Q: What does DFT (r2SCAN) give for hexagonal CuTaSe2 [P6_3mc]?
A: The density is 8.95 g/cm³, the energy above competing phases is 111 meV/atom and the cohesive energy is 4.82 eV/atom.

Q: What does DFT (r2SCAN) give for Fe9Co17Al6 [Fm-3m]?
A: The density is 7.57 g/cm³, the energy above competing phases is -1 meV/atom, the cohesive energy is 4.84 eV/atom and the states at Fermi level is 0.16 per eV per atom.

Task: estimate the DFT (r2SCAN) result for Ni20GaGe2B6 [Fm-3m].
Answer: density 8.58 g/cm³, cohesive energy 5.14 eV/atom and states at Fermi level 0.544 per eV per atom

Task: estimate the DFT (r2SCAN) result for Ta7Ni6 [R-3m].
Answer: density 14.51 g/cm³, cohesive energy 6.70 eV/atom and states at Fermi level 0.955 per eV per atom

Task: estimate the DFT (r2SCAN) result for monoclinic Hf2Si3 [P2/m].
Answer: density 8.23 g/cm³, cohesive energy 5.83 eV/atom and states at Fermi level 0.38 per eV per atom

Q: What does DFT (r2SCAN) give for monoclinic tricalcium dinitride [C2/m]?
A: The density is 2.88 g/cm³, the energy above competing phases is 39 meV/atom and the cohesive energy is 4.08 eV/atom.
Experiment gives Ca3N2 (cubic, Ia-3) a density of 2.67 g/cm³ (298 K).

Q: What does DFT (r2SCAN) give for hexagonal Ta2InC [P6_3/mmc]?
A: The density is 13.07 g/cm³, the energy above competing phases is 59 meV/atom, the cohesive energy is 6.95 eV/atom and the states at Fermi level is 0.40 per eV per atom.

Task: estimate the DFT (r2SCAN) result for tetragonal yttrium oxytungstate [P4_2/mnm].
Answer: density 6.24 g/cm³, energy above competing phases 95 meV/atom and cohesive energy 6.92 eV/atom
Experimentally, Y2WO6 (P21/m) has a density of 6630 kg/m³.

Task: estimate the DFT (r2SCAN) result for TiVMnFe [F-43m].
Answer: density 6.53 g/cm³, energy above competing phases 76 meV/atom, cohesive energy 4.46 eV/atom and states at Fermi level 0.59 per eV per atom

Task: estimate the DFT (r2SCAN) result for trigonal PbAs2O6 [P-31m].
Answer: density 6.55 g/cm³, energy above competing phases -74 meV/atom and cohesive energy 4.21 eV/atom
Measurements on it find a density of 6.42 g/cm³ (288 K).

Q: What does r²SCAN+rVV10 give for cubic Li3PoF [Pm-3m]?
A: The density is 5.31 g/cm³, the energy above competing phases is 80 meV/atom and the cohesive energy is 3.43 eV/atom.

Task: estimate the DFT (r2SCAN) result for orthorhombic BaV2O5(SeO3) [Pnma].
Answer: density 4.36 g/cm³, energy above competing phases -7 meV/atom and cohesive energy 5.38 eV/atom

Task: estimate the DFT (r2SCAN) result for cubic BaIr4Bi12 [Im-3].
Answer: density 11.92 g/cm³, energy above competing phases 3 meV/atom, cohesive energy 3.60 eV/atom and states at Fermi level 0.41 per eV per atom

Q: What does DFT (r2SCAN) give for Zn13VO14 [P3]?
A: The density is 5.57 g/cm³, the energy above competing phases is 48 meV/atom, the cohesive energy is 3.93 eV/atom and the states at Fermi level is 0.04 per eV per atom.

Q: What does DFT (r2SCAN) give for hexagonal NaHf4Al3C5Sb2 [P6_3/mmc]?
A: The density is 8.29 g/cm³, the cohesive energy is 6.00 eV/atom and the states at Fermi level is 0.301 per eV per atom.

Q: What does DFT (r2SCAN) give for cubic lutetium orthoaluminate [Ia-3]?
A: The density is 7.36 g/cm³, the energy above competing phases is 43 meV/atom and the cohesive energy is 6.84 eV/atom.
In the lab, LuAlO3 (perovskite, Pnma) shows a density of 8.34 g/cm³ (single crystal).

Task: estimate the DFT (r2SCAN) result for Sc7Hf12ZrMo4N24 [C2].
Answer: density 10.04 g/cm³, energy above competing phases 15 meV/atom, cohesive energy 6.98 eV/atom and states at Fermi level 0.10 per eV per atom

Task: estimate the DFT (r2SCAN) result for monoclinic Mg11V10O21 [C2/m].
Answer: density 4.58 g/cm³, energy above competing phases 30 meV/atom and cohesive energy 5.59 eV/atom

Task: estimate the r²SCAN+rVV10 result for trigonal Dy3CdO2(BH4)2Br4F [P3].
Answer: density 5.45 g/cm³ and energy above competing phases 37 meV/atom

Task: estimate the DFT (r2SCAN) result for cubic RbBa7Zr8O24 [Pm-3m].
Answer: density 6.02 g/cm³, energy above competing phases 16 meV/atom, cohesive energy 6.68 eV/atom and states at Fermi level 0.37 per eV per atom

Task: estimate the DFT (r2SCAN) result for monoclinic Ca3Si2Se6 [C2/m].
Answer: density 3.52 g/cm³, energy above competing phases 11 meV/atom and cohesive energy 4.27 eV/atom

Task: estimate the r²SCAN+rVV10 result for Y3Si4 [Cmcm].
Answer: density 4.31 g/cm³, energy above competing phases 115 meV/atom, cohesive energy 5.32 eV/atom and states at Fermi level 0.51 per eV per atom

Q: What does DFT (r2SCAN) give for orthorhombic GdLuScH3O3 [Imm2]?
A: The density is 6.99 g/cm³ and the cohesive energy is 5.50 eV/atom.

Q: What does DFT (r2SCAN) give for orthorhombic Co3Ni2Al4Si2 [Immm]?
A: The density is 5.79 g/cm³, the energy above competing phases is 83 meV/atom, the cohesive energy is 4.77 eV/atom and the states at Fermi level is 0.25 per eV per atom.

Q: What does DFT (r2SCAN) give for rhombohedral LaZrN2 [R-3m]?
A: The density is 7.33 g/cm³, the cohesive energy is 6.56 eV/atom and the states at Fermi level is 0.275 per eV per atom.

Q: What does r²SCAN+rVV10 give for Hf2TeSe3 [P-3m1]?
A: The density is 7.43 g/cm³, the energy above competing phases is 11 meV/atom and the cohesive energy is 5.39 eV/atom.

Q: What does r²SCAN+rVV10 give for tetragonal PbBiScO6 [P4_2nm]?
A: The density is 7.81 g/cm³, the energy above competing phases is 18 meV/atom and the cohesive energy is 4.80 eV/atom.

Task: estimate the DFT (r2SCAN) result for rhombohedral carborundum [R3m].
Answer: density 3.22 g/cm³, energy above competing phases -298 meV/atom and cohesive energy 6.44 eV/atom
In experiments on SiC (hexagonal, P63mc), the density is 3.16 g/cm³. In experiments on SiC (phase not stated), the cohesive energy is 1230 kJ/mol (enthalpy of atomization).

Q: What does DFT (r2SCAN) give for Ba3ZnO4 [Pmm2]?
A: The density is 6.05 g/cm³, the energy above competing phases is 99 meV/atom and the cohesive energy is 4.80 eV/atom.

Task: estimate the DFT (r2SCAN) result for cubic Ca3Pd12Ag [Im-3m].
Answer: density 9.38 g/cm³, energy above competing phases 56 meV/atom, cohesive energy 4.03 eV/atom and states at Fermi level 1.05 per eV per atom

Q: What does DFT (r2SCAN) give for tetragonal Li5Pd3H5 [P4/mmm]?
A: The density is 4.61 g/cm³, the energy above competing phases is 12 meV/atom, the cohesive energy is 2.89 eV/atom and the states at Fermi level is 0.10 per eV per atom.

Task: estimate the DFT-PBEsol result for tetragonal Na2AlThHO4 [I4/mcm].
Answer: density 5.88 g/cm³